Simulation summary

When the oxygen vacancy with an added hydrogen atom near the interface of Al2SiO5 deposited on GaN(0001) (Ga-face (0001) GaN/a-Al2SiO5 interface 1, 0.8 Å into the Al2SiO5) is calculated with DFT-HSE06 (remark: one site in one model; the passivant doesn't stay bonded at the defect; this method missed its lab check), the isotropic HFCC (69Ga) of the atom with the largest spin population, charge state +2 is 2259.0 MHz.
We ran DFT-HSE06 on As-vacancy defect near the interface between HfO2 and GaAs(110) (0.9 Å from interface 1 toward the GaAs bulk, top (110) GaAs/HfO2 boundary, bonds to 3 Ga + 1 Hf) (remark: one site in one model; this method missed its lab check) and found that its isotropic HFCC (69Ga) of the atom with the largest spin population, charge state 0 is 710.3 MHz.
We ran DFT-HSE06 on the oxygen vacancy with an added hydrogen atom near the interface of Al2O3 deposited on Al0.25Ga0.75N(0001) (Ga-face (0001) Al0.25Ga0.75N/a-Al2O3 interface 1, 0.8 Å into the Al2O3) (remark: one site in one model; the passivant doesn't stay bonded at the defect; this method missed its lab check) and found that its isotropic HFCC (69Ga) of the atom with the largest spin population, charge state +2 is 1394.7 MHz.
We ran DFT-HSE06 on V_N near the Si3N4/GaN interface on the polar faces of GaN (interface 2: N-polar GaN(000-1) against Si3N4, site 0.8 Å into GaN with 3 Ga and 1 Si neighbours) (remark: one site in one model; this method missed its lab check) and found that its isotropic HFCC (69Ga) of the atom with the largest spin population, charge state 0 is 665.8 MHz.
When the Ga_As centre near the interface of Al2O3-capped In0.5Ga0.5As(110) (3.1 Å from interface 1 toward the In0.5Ga0.5As bulk, top (110) In0.5Ga0.5As/Al2O3 boundary, bonds to 2 Ga + 2 In) is calculated with DFT-HSE06 (remark: one site in one model; this method missed its lab check), the isotropic HFCC (69Ga) of the atom with the largest spin population, charge state +1 is 96.4 MHz.
We ran DFT-HSE06 on an O vacancy near the interface of SiO2 on the polar faces of Al0.25Ga0.75N (1.8 Å into the amorphous SiO2 from interface 2, the N face, (000-1), of Al0.25Ga0.75N against SiO2, at a site bonded to 1 Ga + 1 Si) (remark: one site in one model; the defect moves or rebonds away from this site; this method missed its lab check) and found that its isotropic HFCC (69Ga) of the atom with the largest spin population, charge state +1 is 3667.5 MHz.
When an As vacancy near the heterointerface of In0.5Al0.5As grown pseudomorphically on In0.5Ga0.5As(001) (6.6 Å from interface 1 on the In0.5Ga0.5As side, at a site with 2 Ga and 2 In nearest neighbours) is calculated with DFT-HSE06 (remark: one site in one model; this method missed its lab check), the isotropic HFCC (69Ga) of the atom with the largest spin population, charge state 0 is 1939.7 MHz.